Simulation summary

Formula; Case; Method; Remark; Hf 4f7/2 core-level binding energy (CLBE, from the surface's pre-adsorption vacuum level, aligned to one measured peak) [eV]
hydroxylated monoclinic ZrO2(-111), with 4.5 bridging OH per nm²; "Hf atom (in Cl2Hf; bonded to 2 Cl, and to 4 O of the surface) of the adsorbed product of the step O-H* + O-HfCl3* → (O)2HfCl2* + HCl (earlier: HfCl4 binds at O-H and loses Cl as HCl), coverage 0.75 per nm²"; PBEsol ΔSCF on r2SCAN+rVV10 geometries; "its lab check passed, but had no case like this; its calibration, in a metal, may not carry over; the product may have lower forms; less sure for a transition metal in a compound"; 20.17